Within PBEsol on r²SCAN geometries, the recoil ejection of F from the surface of Si(110) with an on-top H monolayer (one per top Si) in which F replaces H at an areal density of 9.6 nm⁻² (F coordinated to 1 Si of the surface, topmost atom 0.05 Å higher, F kicked straight out along the normal, lateral cell area 1.25 nm², 0 K) (remark: the same calculation in r2SCAN missed its lab check on differences between elements' cohesive energies) is found to have a neutral F removal energy at frozen geometry of 6.00 eV.
Within r²SCAN+rVV10 on r²SCAN geometries, the recoil ejection of Br from the surface of reconstructed clean m-HfO2(001) surface, subsequently with O exchanged for 2 Br (0.9 per nm²) (Br atom 0.69 Å below the topmost atom, with 3 Br-Hf bonds to the surface, recoil along the outward surface normal, 1.06 nm² cell, 0 K) (remark: not checked against measurements) is found to have a neutral Br removal energy at frozen geometry of 5.71 eV.
Within r2SCAN, the recoil ejection of AlF from the surface of initially clean Al(100) with 12.6 F atoms added per nm² (kick along the outward normal to the group AlF as a whole with ligands that it shared with its neighbours, which has 5 Al-F, 2 Al-Al and 1 F-Al bonds to the surface and whose Al lies 1.16 Å below the highest atom, 1.27 nm² cell at 0 K) (remark: this method missed its lab check on differences between elements' cohesive energies) is found to have a single-point removal energy of neutral AlF with no geometry optimization of 9.70 eV.